[PBEsol] diffusion of the pair of substitutional Al and a vacancy on Si sites along the Σ5 (310)[001] symmetric tilt grain boundary in fluorite CoSi2 (remark: not checked against measurements): E_segr vs the same defect in bulk CoSi2 (<0 = bound) = -1.89 eV